Computed values

γ-InSe (R3m) by GW (G₀W₀@HSE06) → calculated E$_g$^dir 1.481 eV; vs experimental value: smallest direct gap = 1.35 eV (rhombohedral)
Al$_5$GaP$_5$As (P1) by DFT (PBEsol) → calculated E$_g$^dir 1.427 eV
Ag$_4$SnSiS$_6$ (Cm) by GAM → calculated E$_g$^dir 0.542 eV
Zn8SSe7 (P3m1) by HSE06 hybrid DFT → calculated E$_g$^dir 2.427 eV, direction-averaged hole mass m$_h$ (harmonic mean) 0.385 m_0
AgCuO$_2$ (P2$_1$/c), +1.8% shear strain between [100] and [010] by LAK (remark: doubtful: the gap is so narrow that the bands may be crossed or inverted) → calculated E$_g$^dir 0.462 eV
Cd2SeS (Pmc21) by r2SCAN meta-GGA → calculated E$_g$^dir 1.301 eV
Li4UO5 (I4/m) by DD-r²SCANH → calculated E$_g$^dir 5.073 eV
BaSrHf2O6 (R3m), on the lattice of BaSrTi2O6 by DFT (PBEsol) → calculated E$_g$^dir 3.654 eV